When breakdown of CH2CHC(O)CHCCHC already adsorbed on rhodium (111) into CH2CHCO* and CHCCHC* is calculated with RPBE//rev-vdW-DF2, the transition-state energy relative to the adsorbed reactant is 1.10 eV.
We ran r2SCAN+rVV10//rev-vdW-DF2 on the dissociation step *CH2C → *CH2 + *C on the Al-terminated (100) facet of RuAl (remark: the same calculation in rev-vdW-DF2 missed its lab check) and found that its transition-state energy relative to the adsorbed reactant is 1.93 eV.
When Zn(C2H5)2(ads) → Zn(C2H5)(ads) + C2H5(ads) on Zn-covered Mo(110), initial Zn coverage 14.3 atoms nm⁻² (surface cell area 1.12 nm²) is calculated with RPBE//rev-vdW-DF2 (remark: the reactant is unbound in this method, so this means little), the transition-state energy relative to the adsorbed reactant is 0.12 eV.
We ran RPBE//rev-vdW-DF2 on Ru(C6H6)_ads → Ru_ads + C6H6_ads on ruthenium (10-11) (remark: an earlier saddle may be higher) and found that its transition-state energy relative to the adsorbed reactant is 0.16 eV.
We ran optB88-vdW//rev-vdW-DF2 on the dissociation of adsorbed CH3OH into adsorbed CH3O and H on the Al/Rh-terminated RhAl(110) surface (remark: the same calculation in rev-vdW-DF2 missed its lab check) and found that its transition-state energy relative to the adsorbed reactant is 0.50 eV and its transition-state energy relative to the gas-phase reactant is -0.25 eV.
We ran RPBE//rev-vdW-DF2 on the reaction cyclo[CH2CH2CH2CHCHCH]* → chd* + H* on Co(0001) (chd: 1,3-cyclohexadiene) and found that its transition-state energy relative to the adsorbed reactant is 0.69 eV.
We ran rev-vdW-DF2 on the reaction Ir(CO)2* → Ir(CO)* + CO* on Si-terminated IrSi(011) (axes b < a < c) (remark: this method missed its lab check; the barrier may be too low, as DFT didn't follow the whole path) and found that its transition-state energy relative to the adsorbed reactant is 1.22 eV.
When the reaction CH3CCHCCH2* → CH3CCHCCH* + H* on Al/Ir-terminated IrAl(110) is calculated with RPBE//rev-vdW-DF2, the transition-state energy relative to the adsorbed reactant is 0.56 eV.
When the reaction BH2OC(CH3)(CHC(CH3)(O))* → acac* + BH2* on Ir(211) (acac: acetylacetonate) is calculated with optB88-vdW//rev-vdW-DF2 (remark: the same calculation in rev-vdW-DF2 missed its lab check; a bond is so stretched that an adsorbate may be little more than its pieces; the barrier may be far too high, as the path may not begin at the reactant's lowest pose; the saddle is mainly another motion than the bond's breaking; further bonds break past the saddle), the transition-state energy relative to the adsorbed reactant is 0.91 eV.
When Si3H8_ads → SiH3SiHSiH3_ads + H_ads on silicon-terminated tetragonal MoSi2(112) is calculated with RPBE//rev-vdW-DF2 (remark: the reactant is unbound in this method, so this means little), the transition-state energy relative to the adsorbed reactant is 0.43 eV.
We ran RPBE//rev-vdW-DF2 on the reaction Me-amd* → CH3NC(CH2)NCH3* + H* on Si-terminated MnP-type RhSi(011) (axes b < a < c) (Me-amd: N,N'-dimethylacetamidinate) and found that its transition-state energy relative to the adsorbed reactant is 1.53 eV.
When CH3N(CH2)CH3(a) → CH3N(CH)CH3(a) + H(a) on the W(110) facet is calculated with r2SCAN+rVV10//rev-vdW-DF2 (remark: the same calculation in rev-vdW-DF2 missed its lab check), the transition-state energy relative to the adsorbed reactant is 0.52 eV.
When the reaction CHNH2* → NH2* + CH* on Cu(111) is calculated with RPBE//rev-vdW-DF2, the transition-state energy relative to the adsorbed reactant is 1.52 eV.
We ran RPBE//rev-vdW-DF2 on the reaction Al(CH3CH(CH2)CH3)Br2* → Al(CH3CH(CH2)CH3)Br* + Br* on Al-terminated Al3Ta(110) and found that its transition-state energy relative to the adsorbed reactant is 0.25 eV and its transition-state energy relative to the gas-phase reactant is -0.73 eV.
We ran optB88-vdW//rev-vdW-DF2 on the BC(a) → B(a) + C(a) step on the NiSi2(111) slab terminated by Si (remark: the same calculation in rev-vdW-DF2 missed its lab check) and found that its transition-state energy relative to the adsorbed reactant is 2.18 eV.
When SiOH* → OH* + Si* on the (110) face of Mo3Si terminated by Si is calculated with rev-vdW-DF2 (remark: this method missed its lab check), the transition-state energy relative to the adsorbed reactant is 0.44 eV.
When the reaction CoCp(CO)2* → Co(cyclo[CCHCHCHCH])(CO)2* + H* on Al/Co-terminated CoAl(110) is calculated with optB88-vdW//rev-vdW-DF2 (remark: the same calculation in rev-vdW-DF2 missed its lab check; the program warned about an electronic state; it probably has a faster way to split), the transition-state energy relative to the adsorbed reactant is 0.45 eV.
When the reaction Al(CH3CH(CH2)CH3)(dmap)* → Al(CH3CH(CH2)CH3)* + dmap* on Al-terminated θ-CuAl2(001) (dmap: 1-dimethylamino-2-propoxide) is calculated with rev-vdW-DF2 (remark: this method missed its lab check; DFT didn't follow the whole path), the transition-state energy relative to the adsorbed reactant is 1.01 eV.
We ran rev-vdW-DF2 on the elementary step CH2NC(CH3)NCH* → CH2NC(CH3)NC* + H* on the Ni-terminated (100) surface of δ-Ni2Si (axes b < a < c) (remark: this method missed its lab check) and found that its transition-state energy relative to the adsorbed reactant is 0.64 eV.
When the reaction Al(iPr-amd)(CH3)* → Al(iPr-amd)* + CH3* on Al/Ni-terminated NiAl(110) (iPr-amd: N,N'-diisopropylacetamidinate) is calculated with optB88-vdW//rev-vdW-DF2 (remark: the same calculation in rev-vdW-DF2 missed its lab check), the transition-state energy relative to the adsorbed reactant is 0.80 eV.
We ran rev-vdW-DF2 on the reaction SiH3* → SiH2* + H* on Si-terminated NbSi2(10-12) (remark: this method missed its lab check) and found that its transition-state energy relative to the adsorbed reactant is 0.15 eV.
When the reaction Ti(NH3)Cl2* → TiCl2* + NH3* on N/Ti-terminated TiN(100) is calculated with r2SCAN+rVV10//rev-vdW-DF2 (remark: the same calculation in rev-vdW-DF2 missed its lab check), the transition-state energy relative to the adsorbed reactant is 0.23 eV.
We ran r2SCAN+rVV10//rev-vdW-DF2 on CH(ads) → C(ads) + H(ads) on Pt(111) (remark: the same calculation in rev-vdW-DF2 missed its lab check) and found that its transition-state energy relative to the adsorbed reactant is 1.10 eV.
We ran rev-vdW-DF2 on MoO(NH2)Cl3* rearrangement to MoO(HCl)(NH)Cl2* over Mo/N-terminated β-Mo2N(001) (remark: this method missed its lab check; only an estimate, as no saddle converged) and found that its transition-state energy relative to the adsorbed reactant is 1.48 eV.